Simulation summary

| formula | space group | case | theory | remark | result |
|---|---|---|---|---|---|
| tetragonal La$_2$YRh$_4$Sb$_3$ | P$\bar{4}$m2, tetragonal | $\mathrm{O_{i}}^{0}$, 30-atom host supercell | GGA-PBEsol | - | D(E) averaged from about 0.4 eV below to about 0.4 eV above E$_F$ 0.648 states/eV per atom |
| tetragonal ScAu$_4$ | I4/m, tetragonal | (001) face, film thickness 8.1 Å | PET-OMat-S (machine-learned potential) | - | surface energy per unit area 1.2 J m-2 |
| HfZrN2 | Pmmn | (010) surface, 9.0 Å film | GGA-PBEsol | - | vacuum work function 2.2 eV |
| tetragonal Ta$_2$Pd$_3$ | I4/mmm, tetragonal | (110) face, film thickness 4.0 Å | HSE | - | vacuum work function 4.2 eV |
| hexagonal Hf$_6$AuAs$_2$ | P$\bar{6}$2m, hexagonal | (10$\bar{1}$0) face, film thickness 12.8 Å | HSE | - | calculated E$_g$ 0.0 eV |
| orthorhombic CaS$_2$ (calcium disulphide) | Immm, orthorhombic | - | LAK | - | cell volume per atom 24 Å³/atom |
| Au | R-3m | neutral O interstitial, 27-atom cell, from the pure elements | SOGGA | doubtful: it includes the strain energy of another functional's geometry | formation energy E$_f$ 1.3 eV |
| orthorhombic CuTa$_2$O$_6$ (copper(II) tantalate) | Immm, orthorhombic | $\mathrm{W_{Ta}}$, substituted fraction x = 1/8 | GGA-PBEsol | - | ΔE$_{sub}$ 1.7 eV |
| scheelite-type barium tungsten oxide | - | $\mathrm{Fe_{W}}$, substituted fraction x = 1/4 | r2SCAN+rVV10 | doubtful: it includes the strain energy of another functional's geometry | ΔE$_{sub}$ 6.2 eV |
| tetragonal Ag$_5$Cu$_2$ | I4/mmm, tetragonal | $\mathrm{Mg_{Ag}}$ (site 3 of 3), substituted fraction x = 1/25 | r²SCAN | - | D(E) averaged from about 0.4 eV below to about 0.4 eV above E$_F$ 0.272 states/eV per atom |
| La2AsBr2 | P-3m1 | - | rev-vdW-DF2 | - | cell volume per atom 32 Å³/atom |
| ReW$_{3}$S$_{2}$Se$_{6}$ | No. 6 | - | r2SCAN+rVV10 | doubtful: the cell's symmetry or starting geometry may have kept it from a lower structure | D(E) averaged from about 0.4 eV below to about 0.4 eV above E$_F$ 0.194 states/eV per atom |